Calculated properties

Within revPBE, Pt₂Ir₂GeSi₃ [Pm, monoclinic] is found to have an E_f of -0.59 eV/atom.
Within PBE+D3(BJ), FeTaS₄ [P6̄m2, hexagonal] is found to have an E_f of -0.77 eV/atom.
Within DFT-r2SCAN, V₃C₂ [Pnma, orthorhombic] (remark: doubtful: it includes the strain energy of another functional's geometry) is found to have an E_f of -0.59 eV/atom.
Within rev-vdW-DF2, VPtSe₂Te₂ [P2/m, monoclinic] is found to have an E_f of -0.36 eV/atom.
Within MACE-MPA-0 (machine-learned potential), MnCoAs [P4/nmm, tetragonal] is found to have an E_f of -0.24 eV/atom.
Ba₂LaTaO₆ [Pmm2, orthorhombic] was studied in SevenNet-0 (machine-learned potential), where its E_f equals -3.04 eV/atom.
ScZr₃Al₁₂ [P4mm, tetragonal] was studied in DFT-PBE, where its E_f equals -0.48 eV/atom.
Sr₄As₂O [I4/mmm, tetragonal] was studied in DFT-PBEsol, where its E_f equals -1.65 eV/atom.
Within DFT-PBE, Al2AsSb [R3m] is found to have an E_f of -0.30 eV/atom.
In₄Ga₄S₃Se₅ [P3m1, trigonal] was studied in PET-OMat-S+D3(BJ) (machine-learned potential), where its E_f equals -0.54 eV/atom.
Within DFT-r2SCAN, Ca₂ZrTiO₆ [I4/m, tetragonal] (remark: doubtful: it includes the strain energy of another functional's geometry) is found to have an E_f of -3.51 eV/atom.
KZn₂Al₂ [I4/mmm, tetragonal] was studied in DFT (LDA), where its E_f equals 0.10 eV/atom.
Si₂GeO₆ [C222, orthorhombic] was studied in DFT-PBEsol, where its E_f equals -2.44 eV/atom.
ZrP₅ [Cmcm, orthorhombic] was studied in DFT (LDA), where its E_f equals -0.50 eV/atom.
Within BLYP, Co2Ni3Si10 [I4/mmm] is found to have an E_f of -0.18 eV/atom.
Within r²SCAN+rVV10, LaInBi [I4₁md, tetragonal] is found to have an E_f of -0.61 eV/atom.